PET-OMAD-S (machine-learned potential) predicts that BiAuK<sub>2</sub> (Cmcm, No. 63) has a shear modulus (Hill average) of 6.74 GPa, a Young's modulus (Hill average) of 17.71 GPa, a Poisson's ratio (Hill average) of 0.314, a longitudinal speed of sound in a polycrystal of 2.057 km/s, a transverse speed of sound in a polycrystal of 1.071 km/s and an elastic Debye temperature of 109.9 K.
MACE-MPA-0 (machine-learned potential) gives Pt<sub>4</sub>InHf<sub>5</sub> (C2/m, No. 12) a shear modulus (Hill average) of 35.75 GPa, a Young's modulus (Hill average) of 97.08 GPa, a highest zone-centre vibration of the computed cell of 149.9 cm⁻¹, an energy of mixing from Hf3Pt2 and In3Pt2 in the P-3m1 structure of -84.97 meV/atom, a Poisson's ratio (Hill average) of 0.358 and a longitudinal speed of sound in a polycrystal of 3.396 km/s.
MACE-MPA-0 (machine-learned potential) gives InMg<sub>3</sub>Ge<sub>8</sub> (R-3m, No. 166) a shear modulus (Hill average) of 16.62 GPa, a Young's modulus (Hill average) of 44.56 GPa, an elastic constant C11 of 71.66 GPa, an elastic constant C12 of 30.86 GPa, an elastic constant C13 of 35.35 GPa and an elastic constant C33 of 74.19 GPa.
PET-MAD-S 1.6 (machine-learned potential) gives Zn<sub>2</sub>Cd<sub>3</sub>MgS<sub>6</sub> (P3m1, No. 156) a shear modulus (Hill average) of 19.62 GPa, a Young's modulus (Hill average) of 53.32 GPa, an elastic constant C11 of 87.67 GPa, an elastic constant C12 of 49.75 GPa, an elastic constant C13 of 45.82 GPa and an elastic constant C33 of 110.9 GPa.
PET-MAD-S 1.6 (machine-learned potential) predicts that Hg<sub>6</sub>S<sub>5</sub>Se (P3m1, No. 156) has a shear modulus (Hill average) of 12.47 GPa, a Young's modulus (Hill average) of 34.64 GPa, an elastic constant C11 of 70.14 GPa, an elastic constant C12 of 47.02 GPa, an elastic constant C13 of 38.87 GPa and an elastic constant C33 of 80.98 GPa.
PBEsol gives Ac<sub>4</sub>SeS<sub>3</sub>Br<sub>4</sub> (I-42m, No. 121) a shear modulus (Hill average) of 16.64 GPa, a Young's modulus (Hill average) of 44.88 GPa, a highest zone-centre vibration of the computed cell of 268.9 cm⁻¹, an energy of mixing from AcSBr and AcSeBr in the P4/nmm structure of 3.959 meV/atom, a Poisson's ratio (Hill average) of 0.349 and a longitudinal speed of sound in a polycrystal of 3.396 km/s.
PBEsol predicts that Ca2Na2SeTeF2 (P4mm) has a shear modulus (Hill average) of 19.52 GPa, a Young's modulus (Hill average) of 51.10 GPa, an elastic constant C11 of 78.65 GPa, an elastic constant C12 of 22.05 GPa and an elastic constant C13 of 31.44 GPa.
PBEsol predicts that Zr<sub>4</sub>B<sub>2</sub>SbS (P-6m2, No. 187) has a shear modulus (Hill average) of 94.49 GPa, a Young's modulus (Hill average) of 231.5 GPa, an elastic constant C11 of 244.9 GPa, an elastic constant C12 of 76.17 GPa, an elastic constant C13 of 90.24 GPa and an elastic constant C33 of 262.5 GPa.